Simulation summary

Al_Si near the SiO2/Al0.25Ga0.75N heterointerface on the polar faces, 5.7 Å from the N-face Al0.25Ga0.75N (000-1) interface (interface 2) into the amorphous SiO2, bonded to 4 O
functional: HISS
remark: one site in one model; a metastable level in HSE06; the same calculation in HSE06 missed its lab check
+1/0 trap level above the Al0.25Ga0.75N valence band edge: 0.96 eV